crystal  theory  remark  result
CuInS2 (110)/AlAs (110)  r²SCAN+rVV10 with dielectric-dependent hybrid r²SCAN band edges  -  valence band offset of CuInS2 with respect to AlAs 0.13 eV
Y6WO12 (11-20)/rhombohedral GeTe (11-20)  r²SCAN+rVV10 with HSE06 band edges  -  valence band offset of Y6WO12 with respect to GeTe -2.58 eV; conduction band offset of Y6WO12 with respect to GeTe 1.14 eV
CdO (100)/ZnSe (110)  r²SCAN+rVV10 with HSE06 band edges  -  valence band offset of CdO with respect to ZnSe -1.16 eV; conduction band offset of CdO with respect to ZnSe -2.62 eV
PtP2 (100)/Sr3Sn2O7 (100)  r²SCAN+rVV10 with HSE06 band edges  -  valence band offset of PtP2 with respect to Sr3Sn2O7 3.74 eV; conduction band offset of PtP2 with respect to Sr3Sn2O7 1.37 eV
Cmc21 Si2N2O(010) on I-42d SiO2(101)  r²SCAN+rVV10 with HSE06 band edges  -  valence band offset of Si2N2O with respect to SiO2 1.67 eV; conduction band offset of Si2N2O with respect to SiO2 0.50 eV
GaP (110)/Dy2O3 (110)  r²SCAN+rVV10 with HSE06 band edges  4f levels left out  valence band offset of GaP with respect to Dy2O3 2.93 eV; conduction band offset of GaP with respect to Dy2O3 -0.35 eV
LaCuO2 (01-12)/HgCdO2 (11-1)  r²SCAN+rVV10 with HSE06 band edges  -  valence band offset of LaCuO2 with respect to HgCdO2 0.73 eV; conduction band offset of LaCuO2 with respect to HgCdO2 2.69 eV
SrS2 (112)/NiCl2 (0001)  r²SCAN+rVV10 with HSE06 band edges  -  valence band offset of SrS2 with respect to NiCl2 2.74 eV; conduction band offset of SrS2 with respect to NiCl2 0.89 eV
Ag2SiS3 (001)/Li3Sb (100)  r²SCAN+rVV10 with HSE06 band edges  -  valence band offset of Ag2SiS3 with respect to Li3Sb -2.22 eV; conduction band offset of Ag2SiS3 with respect to Li3Sb -0.74 eV
rhombohedral InSe (0001)/Ba3P2O8 (0001)  r²SCAN+rVV10 with HSE06 band edges  -  valence band offset of InSe with respect to Ba3P2O8 -0.04 eV; conduction band offset of InSe with respect to Ba3P2O8 -5.97 eV
CsHgF3 (100)/LuN (100)  r²SCAN+rVV10 with HSE06 band edges  -  valence band offset of CsHgF3 with respect to LuN -1.90 eV; conduction band offset of CsHgF3 with respect to LuN -0.63 eV
SrTiO3 (100)/rhombohedral MoS2 (0001)  r²SCAN+rVV10 with HSE06 band edges  -  valence band offset of SrTiO3 with respect to MoS2 -1.18 eV; conduction band offset of SrTiO3 with respect to MoS2 0.75 eV
P3121 GeO2(10-11) on Cmcm InI(010)  r²SCAN+rVV10 with HSE06 band edges  -  valence band offset of GeO2 with respect to InI -3.94 eV; conduction band offset of GeO2 with respect to InI 0.08 eV
ZnGa2S4 (100)/WO3 (001)  r²SCAN+rVV10 with HSE06 band edges  -  valence band offset of ZnGa2S4 with respect to WO3 -0.61 eV; conduction band offset of ZnGa2S4 with respect to WO3 1.30 eV
La2O2Te (101)/GdVO4 (100)  r²SCAN+rVV10 with HSE06 band edges  4f levels left out  valence band offset of La2O2Te with respect to GdVO4 3.75 eV; conduction band offset of La2O2Te with respect to GdVO4 1.91 eV
Sb2Se3 (100)/YPtSb (110)  r²SCAN+rVV10 with HSE06 band edges  -  valence band offset of Sb2Se3 with respect to YPtSb -1.52 eV; conduction band offset of Sb2Se3 with respect to YPtSb -0.82 eV
Sb2Se3 (100)/MgGeP2 (001)  r²SCAN+rVV10 with HSE06 band edges  -  valence band offset of Sb2Se3 with respect to MgGeP2 0.38 eV; conduction band offset of Sb2Se3 with respect to MgGeP2 -0.36 eV
AlP (110)/CuGaSe2 (110), coincidence cell 2  hybrid DFT (HSE06)  this method missed its lab check  valence band offset of AlP with respect to CuGaSe2 -0.67 eV; conduction band offset of AlP with respect to CuGaSe2 0.22 eV
AgGaS2 (110)/SrCaGe (001)  r²SCAN+rVV10 with HSE06 band edges  -  valence band offset of AgGaS2 with respect to SrCaGe -0.89 eV; conduction band offset of AgGaS2 with respect to SrCaGe 0.53 eV
Bi2Al4O9 (001)/As2Te3 (001)  r²SCAN+rVV10 with HSE06 band edges  -  valence band offset of Bi2Al4O9 with respect to As2Te3 -2.05 eV; conduction band offset of Bi2Al4O9 with respect to As2Te3 1.14 eV
F-43m CdS(100) on F-43m CuI(100), fit 2  r²SCAN+rVV10  not checked against measurements  valence band offset of CdS with respect to CuI -2.04 eV; conduction band offset of CdS with respect to CuI -2.06 eV
MgGeP2 (001)/ZnSnP2 (100)  hybrid DFT (HSE06)  not checked against measurements  valence band offset of MgGeP2 with respect to ZnSnP2 -0.27 eV; conduction band offset of MgGeP2 with respect to ZnSnP2 0.09 eV
AgGaTe2 (110)/AlSb (110)  r²SCAN+rVV10 with dielectric-dependent hybrid r²SCAN band edges  not checked against measurements  valence band offset of AgGaTe2 with respect to AlSb -0.15 eV; conduction band offset of AgGaTe2 with respect to AlSb -0.67 eV
F-43m BN(110) on Pnma ThSe2(100)  r²SCAN+rVV10 with HSE06 band edges  -  valence band offset of BN with respect to ThSe2 -1.25 eV; conduction band offset of BN with respect to ThSe2 3.49 eV
La2Hf2O7 (110)/RbNdSe2 (0001)  r²SCAN+rVV10 with HSE06 band edges  4f levels left out  valence band offset of La2Hf2O7 with respect to RbNdSe2 -2.66 eV; conduction band offset of La2Hf2O7 with respect to RbNdSe2 0.73 eV
C2/m MgV2O6(201) on Fm-3m HfO2(111)  r²SCAN+rVV10 with HSE06 band edges  -  valence band offset of MgV2O6 with respect to HfO2 -1.00 eV; conduction band offset of MgV2O6 with respect to HfO2 -2.45 eV
PdS (001)/MgO (100)  r²SCAN+rVV10 with HSE06 band edges  -  valence band offset of PdS with respect to MgO 1.36 eV; conduction band offset of PdS with respect to MgO -4.45 eV
RbErO2 (10-14)/ThCl4 (100)  r²SCAN+rVV10 with HSE06 band edges  4f levels left out  valence band offset of RbErO2 with respect to ThCl4 3.72 eV; conduction band offset of RbErO2 with respect to ThCl4 3.73 eV
AlInAs2 (100) [zincblende (110)]/AgInSe2 (110)  r²SCAN+rVV10  not checked against measurements  valence band offset of AlInAs2 with respect to AgInSe2 0.25 eV; conduction band offset of AlInAs2 with respect to AgInSe2 1.03 eV
CuInSe2 (110)/AlGaAs2 (100) [zincblende (110)]  r²SCAN+rVV10  not checked against measurements  valence band offset of CuInSe2 with respect to AlGaAs2 0.23 eV; conduction band offset of CuInSe2 with respect to AlGaAs2 -1.13 eV
RbO (011)/Na2HgO2 (001)  r²SCAN+rVV10 with HSE06 band edges  -  valence band offset of RbO with respect to Na2HgO2 1.73 eV; conduction band offset of RbO with respect to Na2HgO2 2.44 eV
Te (10-10)/DyCl3 (001)  r²SCAN+rVV10 with HSE06 band edges  4f levels left out  valence band offset of Te with respect to DyCl3 3.90 eV; conduction band offset of Te with respect to DyCl3 -0.48 eV